{"formula": "YNi₆Ga₄", "sg": "No. 187", "xc": "DFT-r2SCAN", "mean Bader basin volume V_Bader of Y [Å^3]": 14.8, "mean Bader basin volume V_Bader of Ni [Å^3]": 13.3, "mean Bader basin volume V_Bader of Ga [Å^3]": 13.5}
{"formula": "Cs₂Sr₂BiP", "sg": "No. 99", "xc": "r2SCAN+rVV10", "mean Bader basin volume V_Bader of Cs [Å^3]": 45.4, "mean Bader basin volume V_Bader of Sr [Å^3]": 22.9, "mean Bader basin volume V_Bader of Bi [Å^3]": 67.3, "mean Bader basin volume V_Bader of P [Å^3]": 55.0}
{"formula": "C₁₀H₈Br₂Cl₂CuN₂", "sg": "No. 14", "xc": "r2SCAN+rVV10", "mean Bader basin volume V_Bader of N [Å^3]": 12.2, "mean Bader basin volume V_Bader of H [Å^3]": 5.9, "mean Bader basin volume V_Bader of Cu [Å^3]": 11.6, "mean Bader basin volume V_Bader of C [Å^3]": 10.3, "mean Bader basin volume V_Bader of Br [Å^3]": 34.6, "mean Bader basin volume V_Bader of Cl [Å^3]": 32.0}
{"formula": "Hf₂Rh₃Al₉", "sg": "No. 15", "xc": "DFT-r2SCAN", "mean Bader basin volume V_Bader of Hf [Å^3]": 16.0, "mean Bader basin volume V_Bader of Rh [Å^3]": 33.5, "mean Bader basin volume V_Bader of Al [Å^3]": 9.4}
{"formula": "SrZn3Sn3", "sg": "R-3m", "xc": "DFT-r2SCAN", "mean Bader basin volume V_Bader of Sr [Å^3]": 20.7, "mean Bader basin volume V_Bader of Zn [Å^3]": 16.9, "mean Bader basin volume V_Bader of Sn [Å^3]": 32.6}
{"formula": "La₃Pt₄Si₂", "sg": "No. 12", "xc": "DFT-r2SCAN", "mean Bader basin volume V_Bader of La [Å^3]": 21.0, "mean Bader basin volume V_Bader of Pt [Å^3]": 26.7, "mean Bader basin volume V_Bader of Si [Å^3]": 16.1}
{"formula": "BaLaCu₂Ge₂", "sg": "No. 164", "xc": "DFT-r2SCAN", "mean Bader basin volume V_Bader of Ba [Å^3]": 28.2, "mean Bader basin volume V_Bader of La [Å^3]": 22.6, "mean Bader basin volume V_Bader of Cu [Å^3]": 19.2, "mean Bader basin volume V_Bader of Ge [Å^3]": 27.6}
{"formula": "LaNi₂Ga₃", "sg": "No. 191", "xc": "DFT-r2SCAN", "mean Bader basin volume V_Bader of La [Å^3]": 21.1, "mean Bader basin volume V_Bader of Ni [Å^3]": 14.3, "mean Bader basin volume V_Bader of Ga [Å^3]": 16.3}
{"formula": "Fr₂NaInAs₂", "sg": "No. 72", "xc": "r2SCAN+rVV10", "mean Bader basin volume V_Bader of Fr [Å^3]": 44.0, "mean Bader basin volume V_Bader of Na [Å^3]": 10.2, "mean Bader basin volume V_Bader of In [Å^3]": 22.2, "mean Bader basin volume V_Bader of As [Å^3]": 41.2}
{"formula": "Ti₂Ni₉Zn", "sg": "No. 123", "xc": "DFT-r2SCAN", "mean Bader basin volume V_Bader of Ti [Å^3]": 8.8, "mean Bader basin volume V_Bader of Ni [Å^3]": 11.9, "mean Bader basin volume V_Bader of Zn [Å^3]": 10.5}
{"formula": "NiScAlO₄", "sg": "No. 74", "xc": "r2SCAN+U", "mean Bader basin volume V_Bader of Ni [Å^3]": 8.7, "mean Bader basin volume V_Bader of Sc [Å^3]": 7.9, "mean Bader basin volume V_Bader of Al [Å^3]": 3.8, "mean Bader basin volume V_Bader of O [Å^3]": 13.2}
{"formula": "Cu3MnTe2S2", "sg": "Cmm2", "xc": "DFT-r2SCAN", "mean Bader basin volume V_Bader of Cu [Å^3]": 14.6, "mean Bader basin volume V_Bader of Mn [Å^3]": 11.4, "mean Bader basin volume V_Bader of Te [Å^3]": 35.6, "mean Bader basin volume V_Bader of S [Å^3]": 25.9}
{"formula": "demicheleite-(I) (BiSI)", "sg": "Pnma", "xc": "r2SCAN+rVV10", "mean Bader basin volume V_Bader of Bi [Å^3]": 24.1, "mean Bader basin volume V_Bader of S [Å^3]": 26.9, "mean Bader basin volume V_Bader of I [Å^3]": 41.7}
{"formula": "TiNi₂Ga₂", "sg": "No. 59", "xc": "DFT-r2SCAN", "mean Bader basin volume V_Bader of Ti [Å^3]": 10.2, "mean Bader basin volume V_Bader of Ni [Å^3]": 14.6, "mean Bader basin volume V_Bader of Ga [Å^3]": 15.3}
{"formula": "TaNiSe₂", "sg": "No. 14", "xc": "r2SCAN+rVV10", "mean Bader basin volume V_Bader of Ni [Å^3]": 11.5, "mean Bader basin volume V_Bader of Ta [Å^3]": 13.7, "mean Bader basin volume V_Bader of Se [Å^3]": 26.0}
{"formula": "NiPt₃Ge₄", "sg": "No. 6", "xc": "DFT-r2SCAN", "mean Bader basin volume V_Bader of Ni [Å^3]": 12.0, "mean Bader basin volume V_Bader of Pt [Å^3]": 19.1, "mean Bader basin volume V_Bader of Ge [Å^3]": 14.0}